Calculated properties

At the DFT-PBEsol level, Ni migration along the hcp Ru (11$\bar{2}$4)[1$\bar{1}$00] symmetric tilt GB (remark: the same calculation in r2SCAN missed its lab check) shows an energy change on segregation from the lowest-energy site in bulk Ru (negative if energetically favourable) of -0.42 eV. According to DFT (r2SCAN), Ge diffusion along the coincidence interface of Ru(0001) with Ti-terminated TiN(111) (16:13 lattice match, 13.9° rotation, strains of 0.3% and 0.3% in TiN) (remark: this method missed its lab check; an idealized interface) has an energy change on segregation from the lowest-energy site in bulk Ru (negative if energetically favourable) of -0.69 eV. At the RPBE level, N diffusion along the coincidence interface of Ru(0001) with N-terminated WC-type TaN(0001) (16:13 lattice match, 13.9° rotation, strains of 2.2% and 2.2% in TaN) (remark: the same calculation in r2SCAN missed its lab check; an idealized interface; some host atoms leave their sites in the lowest form) shows an energy change on segregation from the lowest-energy site in bulk Ru (negative if energetically favourable) of -0.84 eV.